{"compound": "trigonal CdZn3S3Se", "space_group": "P3m1", "system": "neutral O interstitial, 32-atom host supercell, chemical potentials taken from the elemental phases", "method": "LDA", "remark": "doubtful: it includes the strain energy of another functional's geometry", "formation energy E_f [eV]": -0.75}
{"compound": "K2BaThS4", "space_group": "P2/m", "system": "neutral Ba interstitial, 32-atom cell, from the pure elements", "method": "PET-OMat-S+D3(BJ) (machine-learned potential)", "formation energy E_f [eV]": 0.82}
{"compound": "Ru3IrCu2Al6", "space_group": "P4/mmm", "system": "neutral Ru vacancy (14-fold site), 48-atom cell, from the pure elements", "method": "r2SCAN", "formation energy E_f [eV]": 1.60}
{"compound": "tetragonal NiAl8 intermetallic", "space_group": "I4/mmm", "system": "neutral antisite Ni on the Al sublattice (next to 11 Al and 1 Ni), in the nickel-rich limit, using a cell of 27 atoms", "method": "vdW-DF-cx", "remark": "doubtful: it includes the strain energy of another functional's geometry", "formation energy E_f [eV]": -0.99}
{"compound": "rhombohedral HgZnSeTe", "space_group": "R3m", "system": "neutral Hg vacancy defect (next to 3 Se and 1 Te), 32-atom host supercell, chemical potentials taken from the elemental phases", "method": "r2SCAN-L", "remark": "doubtful: it includes the strain energy of another functional's geometry", "formation energy E_f [eV]": 1.58}
{"compound": "monoclinic In4Al2N5As", "space_group": "Cm", "system": "neutral antisite As on the In sublattice (site 3 of 4), 36-atom host supercell, chemical potentials taken from the elemental phases", "method": "r2SCAN", "formation energy E_f [eV]": 2.21}
{"compound": "tetragonal zirconium titanium palladium oxide ZrTi2PdO", "space_group": "I4/mcm", "system": "neutral antisite Zr on the Pd sublattice, 30-atom host supercell, chemical potentials taken from the elemental phases", "method": "SCAN+rVV10", "remark": "doubtful: it includes the strain energy of another functional's geometry", "formation energy E_f [eV]": 2.60}
{"compound": "tetragonal barium magnesium germanide BaMg4Ge3", "space_group": "P4/mmm", "system": "neutral Ge vacancy defect (5-fold site), 32-atom host supercell, chemical potentials taken from the elemental phases", "method": "r2SCAN", "formation energy E_f [eV]": 2.09}